DFT results

Calculations on Nb3Al2C(221) (P4132, No. 213) with r²SCAN yield a surface energy γ of 2.43 J/m^2. With HSEsol, we obtain for Ba24AuIn15P32 (P1) a volume of 29.2 Å3/atom. With r²SCAN, we obtain for a neutral N vacancy in Be49C17N10 (F-43m) (N-rich) a formation energy of 5.46 eV. With r²SCAN, we obtain for Mg3Co6IrZnP6 (R-3m, No. 166) a computed electronic band gap of 0.00 eV. With r²SCAN, we obtain for Ti4Ta2PbC4Sb3(0001) (P-3m1, No. 164) (remark: on (0001), O next to Sb, H to Pb) a H2O dissociation barrier starting from the gas-phase molecule at the r2SCAN level of 2.67 eV, a kinetic barrier to dissociation of surface-bound H2O with the r2SCAN meta-GGA of 2.79 eV, a DFT-r2SCAN transition-state energy for bond cleavage in H2O of 2.67 eV and a r²SCAN co-adsorption energy of adjacent H2O fragments of 2.42 eV. With r2SCAN+rVV10, we obtain for the (0001) surface of Mo3N4 (P63/mmc) a surface energy γ of 1.53 J/m^2. With r2SCAN+rVV10, we obtain for GdCuCd7Zn7Te8Se8 (Cm, No. 8) a ΔH_f of -0.68 eV/atom. Calculations on CoRhSi (Pnma, No. 62) with r²SCAN yield a maximum atomic magnetic moment μ_max of 1.15 Bohr magnetons, a magnetic polarization J of 0.45 T, a magnitude of the spin polarisation P at the Fermi energy of 62 % and an energy of the lowest non-ferromagnetic order relative to the ferromagnetic state of 16 meV per magnetic atom. Calculations on CsK2In2AlSe6 (C2, No. 5) with r2SCAN+rVV10 yield a ΔH_f of -1.18 eV/atom. With r²SCAN, we obtain for a neutral N vacancy in Zr2SnN (P63/mmc) a net moment change per monovacancy (ΔM_vac) of 0.00 Bohr magnetons. With HSE06 with spin-orbit coupling where it matters, at 300 K, we obtain for Sr2(AsO4)Cl (Cmce, No. 64) a HSE06 electron DOS mass of 0.44 m0. Calculations on Sr2Cu2MgTiS6 (P21/c) with HSE06 yield a computed electronic band gap of 1.11 eV. Calculations on Cs10Ag5MnTa4Te20 (Fdd2) with r2SCAN+rVV10 yield a density of 5.38 g/cc, an energy above the lowest-energy combination of other phases of 44 meV atom⁻¹, a cohesive energy per atom of 3.52 eV/atom and a D(E_F) of 0.00 per eV per atom. With r2SCAN+rVV10, we obtain for RuIrSbTeS2 (P21) a compression modulus of 152 GPa. Calculations on AgGaSi3H2Br3 (P-1, No. 2) (carriers: holes) with HSE06 with spin-orbit coupling where it matters, averaged at 300 K, over all directions yield a HSE06 mean hole effective mass m_h* of 0.56 m0. With r²SCAN, we obtain for the (0001) surface of Zn8Ga2O11 (P-3m1) a surface energy γ of 0.09 J/m^2. With r²SCAN, we obtain for Rh15IrAs8 (P-42m, No. 111) a ΔH_f of -0.50 eV/atom. Calculations on CuAlSi2O6 (C2/c) with derived from HSE06, and from the study of self-trapping (r2SCAN, with the carrier's self-interaction removed), with any spin-orbit correction yield a computed band gap (including any spin-orbit correction) minus the self-trapped hole level depth of 1.69 eV. With r²SCAN, we obtain for Sm2Zr2O5SeS (P4/nmm, No. 129) (remark: 4f moments left out) a magnetic moment of 0.00 μB per atom. Calculations on MgZnBe2Te4 (P2/m, No. 10) with r²SCAN yield a magnetic moment of 0.00 μB per atom. With r²SCAN, we obtain for the (10-10) surface of Ti2GaC MAX phase (P63/mmc) a surface energy γ of 2.01 J/m^2. Calculations on K24Mg3AlI32 (Fm-3m) with a learned potential, harmonic, on a structure that the potential relaxed and DFT didn't yield a MLIP-predicted lowest ω_opt(Γ) (< 0 if imaginary) of -20 cm^-1, a MLIP highest zone-center phonon frequency without the non-analytical correction of 242 cm^-1, a lowest phonon frequency at cell-doubling wavevectors from a machine-learning potential (negative if imaginary) of -19 cm^-1, a frequency of the most unstable phonon mode with a machine-learned interatomic potential (negative, or 0 if all modes are stable) of -20 cm^-1 and an upper limit of the phonon spectrum predicted by an ML potential of 245 cm^-1. With r²SCAN, we obtain for Hf8Ti16TlC16S12 (P-6m2, No. 187) a ΔH_f of -1.23 eV/atom. Calculations on interstitial H in Lu2Mg7Sn (P4/mmm) with r²SCAN yield a binding energy E_b of one inserted H atom of 0.67 eV, a ΔV_rel(H_i) of -0.8 Å^3 and a difference in total cell magnetic moment (with minus without one interstitial H atom) of 0.98 Bohr magnetons.